formula	symmetry	case	experimental value	theory	result
Cs2CdTiO4	I-4	-	-	r2SCAN50+SOC	photon energy at which the absorption coefficient reaches 10 μm⁻¹ 8.549 eV; 589 nm reflectivity 6.292 %; index of refraction at 589 nm 1.670; imaginary part of the refractive index at 589 nm 0.000; index of refraction at 193 nm 1.839; imaginary part of the refractive index at 193 nm 0.000
YBiMo2N6	C2/c	-	-	DFT (r2SCAN)	photon energy at which the absorption coefficient reaches 10 μm⁻¹ 2.350 eV; 589 nm reflectivity 33.34 %; index of refraction at 589 nm 3.729; index of refraction at 193 nm 2.006; imaginary part of the refractive index at 193 nm 2.004
ordered Sr₀.₅Ca₀.₅ZrO₃	Pmn2₁	-	-	DD-r2SCANH	photon energy at which the absorption coefficient reaches 10 μm⁻¹ 6.645 eV; 589 nm reflectivity 10.30 %; index of refraction at 589 nm 1.945; imaginary part of the refractive index at 589 nm 0.000; index of refraction at 193 nm 2.528; imaginary part of the refractive index at 193 nm 0.017
ordered LiHf₀.₇₅Ti₀.₂₅RhPb	P4̄3m	-	-	ωB97X	photon energy at which the absorption coefficient reaches 10 μm⁻¹ 5.709 eV; 589 nm reflectivity 26.47 %; index of refraction at 589 nm 3.119; imaginary part of the refractive index at 589 nm 0.000; index of refraction at 193 nm 5.054; imaginary part of the refractive index at 193 nm 2.767
Cs₂NiBrCl₅	I4mm	substitutional iodine on the chlorine site (I_Cl) (site 1 of 2), dopant: I, 20%	-	DFT (PBEsol)	photon energy at which the absorption coefficient reaches 10 μm⁻¹ 1.321 eV; index of refraction at 193 nm 2.239; imaginary part of the refractive index at 193 nm 0.357
Ag₄TiTe₄	I4̄2m	-	-	revPBE0	photon energy at which the absorption coefficient reaches 10 μm⁻¹ 2.734 eV; 589 nm reflectivity 27.25 %; index of refraction at 589 nm 3.184; imaginary part of the refractive index at 589 nm 0.000; index of refraction at 193 nm 2.542; imaginary part of the refractive index at 193 nm 1.344
ZrNH	P4/nmm	-	-	DFT (r2SCAN)	photon energy at which the absorption coefficient reaches 10 μm⁻¹ 2.634 eV; 589 nm reflectivity 28.09 %; index of refraction at 589 nm 3.254; imaginary part of the refractive index at 589 nm 0.065; index of refraction at 193 nm 2.219; imaginary part of the refractive index at 193 nm 1.836
zinc-blende scandium(III) nitride	-	-	ScN (Fm-3m): refractive index 2.46	LAK	photon energy at which the absorption coefficient reaches 10 μm⁻¹ 3.179 eV; 589 nm reflectivity 19.98 %; index of refraction at 589 nm 2.616; imaginary part of the refractive index at 589 nm 0.000; index of refraction at 193 nm 2.883; imaginary part of the refractive index at 193 nm 1.950
rhombohedral diindium trioxide	-	-	In2O3 (Ia-3): refractive index 1.95 (at 1250 nm)	DFT (r2SCAN)	photon energy at which the absorption coefficient reaches 10 μm⁻¹ 3.334 eV; 589 nm reflectivity 14.61 %; index of refraction at 589 nm 2.236; imaginary part of the refractive index at 589 nm 0.055; index of refraction at 193 nm 2.257; imaginary part of the refractive index at 193 nm 0.805
AlGaO₃	P6₁	-	-	hybrid DFT (HSE06)	photon energy at which the absorption coefficient reaches 10 μm⁻¹ 6.407 eV; 589 nm reflectivity 5.700 %; index of refraction at 589 nm 1.627; imaginary part of the refractive index at 589 nm 0.000; index of refraction at 193 nm 1.904; imaginary part of the refractive index at 193 nm 0.155
Sr2BiNbO6	R3	-	-	DFT (PBEsol)	photon energy at which the absorption coefficient reaches 10 μm⁻¹ 3.082 eV; 589 nm reflectivity 19.39 %; index of refraction at 589 nm 2.573; imaginary part of the refractive index at 589 nm 0.000; index of refraction at 193 nm 1.898; imaginary part of the refractive index at 193 nm 1.375
CsSr₂BiO₅	Immm	-	-	DFT (PBEsol)	photon energy at which the absorption coefficient reaches 10 μm⁻¹ 2.439 eV; 589 nm reflectivity 18.26 %; index of refraction at 589 nm 2.485; imaginary part of the refractive index at 589 nm 0.120; index of refraction at 193 nm 2.340; imaginary part of the refractive index at 193 nm 0.927